Calculated properties

compound; symmetry; functional; result
CuMgGe2O6; C2/c; r²SCAN shifted to the HSE06 gap; "refractive index along the b axis at 589 nm 1.78; principal refractive index at 589 nm (24° from a) 1.79; RI at 589 nm (38° from the c axis) 1.83"
In3SbTe2; I4/mmm; r²SCAN+rVV10; K0 54 GPa
LaRuIrGa2; I-4m2; r2SCAN; "electric field gradient (EFG) Vzz at lanthanum nuclei -16.1 ×10²¹ V/m²; EFG asymmetry parameter η at the La site 0.00; absolute value of the nuclear quadrupole coupling constant of lanthanum 80.4 MHz; highest La NQR frequency 17.2 MHz; electric field gradient (EFG) Vzz at ruthenium nuclei 8.83 ×10²¹ V/m²; EFG asymmetry parameter η at the Ru site 0.00"
AgBO2; I-42d; r2SCAN; "DOS effective mass md* of the conduction band 0.49 m_e; conduction band effective density of states Nc at 300 K 8.5e+18 per cm³; hole eff. mass 3.3 m_e; hole DOS mass mdh 9.8 m_e; 300 K effective density of valence-band states NV 7.7e+20 per cm³; energy separation ΔE to the next valence band 0.00 eV"
NbNi4Pd; F-43m; r2SCAN; "mean Nb Bader volume 12.8 Å3; mean Ni Bader volume 11.0 Å3; mean Pd Bader volume 15.9 Å3"
Rb3Y3PaSe8; R-3m; r²SCAN+rVV10; "shortest Pa–Se distance 2.88 Å; shortest Y–Se distance 2.88 Å; shortest Rb–Se distance 3.42 Å"
TlFe2S2; Cmcm; r2SCAN; sulfur 3p band centre (filled states only, valence band top at zero) -4.75 eV
Sr2Cu2GaAlO7; Ima2; r²SCAN+U; "n(Cu 3d) per atom summed over filled states 9.2; copper 3d band centre (filled states only, valence band top at zero) -3.51 eV; n(Ga 4s) per atom summed over filled states 0.5; gallium 4s band centre (filled states only, valence band top at zero) -5.20 eV; n(Ga 4p) per atom summed over filled states 0.8; gallium 4p band centre (filled states only, valence band top at zero) -2.86 eV"
CsLiPbCl4; P21/m; r²SCAN+rVV10; "mean Cs Bader volume 38.4 Å3; mean Li Bader volume 3.3 Å3; mean Pb Bader volume 23.6 Å3; mean Cl Bader volume 32.9 Å3"
C6H7NO2; P-1; r²SCAN+rVV10; theoretical direct band gap 4.14 eV
CaLa2Te2; P4/mbm; r²SCAN+rVV10; "mean Ca Bader volume 18.2 Å3; mean La Bader volume 28.4 Å3; mean Te Bader volume 40.3 Å3"
InAsSe3; C2/m; GW (G₀W₀@r²SCAN); "theoretical direct band gap 1.20 eV; spectral weight of the quasiparticle peak at the VBM 0.75; Z_CBM 0.77; theoretical electronic band gap Eg with SOC included 1.19 eV; theoretical direct band gap with SOC 1.19 eV"
RbMnInCl4; P21/m; r²SCAN+U+rVV10; "energy above hull (E_hull) 61 meV per atom; crystal density 3.21 g/cm³"
Fe2ICl6; C2/c; r²SCAN+U+rVV10; density of states at the Fermi level with spin-orbit coupling 0.14 per eV per atom
NbPtGa; F-43m; r²SCAN+SOC; "SOC-induced valence-band spin splitting 0.00 meV; VB spin-splitting coefficient α 0.09 eV Å; energy separation of the spin-split conduction bands 0.00 meV; spin-splitting parameter α of the conduction band 0.19 eV Å"
Ca8CuN2; C2/m; r2SCAN; elastic stiffness constant C46 4.9 GPa
KMgCl2F; P4/mmm; r2SCAN; cell volume per atom 20.2 Å³/atom
Hf4GaP; P4/mcc; r2SCAN; "reflectivity at 450 nm 48 %; reflectivity at 550 nm 50 %; reflectivity at 633 nm 52 %; reflectivity at 650 nm 52 %"
La2Pd3Al4Si; P-4m2; r2SCAN; "electric field gradient (EFG) Vzz at lanthanum nuclei 6.82 ×10²¹ V/m²; EFG asymmetry parameter η at the La site 0.84; absolute value of the nuclear quadrupole coupling constant of lanthanum 34.0 MHz; highest La NQR frequency 6.73 MHz; electric field gradient (EFG) Vzz at silicon nuclei -4.24 ×10²¹ V/m²; EFG asymmetry parameter η at the Si site 0.00"
C9H10N4O3; P-1; r²SCAN+rVV10; energy separation ΔE to the next valence band 0.01 eV
Cs2IrOCl5; Cmcm; HSE06; theoretical direct band gap 2.85 eV
Y6Ru5In; Cmmm; r2SCAN; "n(In 5p) per atom summed over filled states 2.2; centre of gravity of the occupied In 5p states with respect to the Fermi energy -2.14 eV"
MnSbS2; R-3m; r2SCAN; "saturation magnetisation μ_0M_s 0.55 T; P(EF) 69 %"
Tl2SnI4; Cmmm; r²SCAN+rVV10 shifted to the HSE06 gap; "refractive index na at 589 nm 2.56; refractive index along the b axis at 589 nm 2.54; refractive index at 589 nm for light polarized along c 2.58"
CoPt5Cu4; P4/mmm; r2SCAN; "elastic stiffness constant C11 352 GPa; elastic stiffness constant C12 135 GPa; elastic stiffness constant C13 182 GPa; elastic stiffness constant C33 246 GPa; elastic stiffness constant C44 99.5 GPa; elastic stiffness constant C66 49.3 GPa"
TmFe2O4; C2/m; r²SCAN+U; "plasma energy 1.83 eV; root mean square (RMS) electron velocity on the Fermi surface 3.26 ×10⁵ m/s; resistivity–mean free path product (ρλ) 47.7 ×10⁻¹⁶ Ω m²; smallest intraband plasma frequency 0.03 eV; largest principal plasma frequency 3.14 eV; ρλ product along the best axis 16.2 ×10⁻¹⁶ Ω m²"
CaLaNi2In4; Amm2; r2SCAN; cell volume per atom 22.0 Å³/atom
CaAg2Au4Al; R-3m; r2SCAN; "reflectivity at 450 nm 69 %; reflectivity at 550 nm 76 %; reflectivity at 633 nm 76 %; reflectivity at 650 nm 76 %"
Sc5Re24; I-43m; r2SCAN; "G 115 GPa; modulus of elasticity in tension 307 GPa; negative ratio of transverse to axial strain 0.33; crystal density 17.1 g/cm³; bulk modulus 301 GPa; elastic anisotropy index Aᵁ 0.33"
ordered Cs0.5Na0.5PbCl3; R3; r²SCAN+rVV10; "shortest Pb–Cl distance 2.83 Å; shortest Na–Cl distance 2.85 Å; shortest Cs–Cl distance 3.36 Å"
V2MoS6; C2/m; r²SCAN+rVV10; magnetization M 0.00 μ_B/atom
Ce6CdSi2S14; P3; r2SCAN; enthalpy of formation -1.90 eV per atom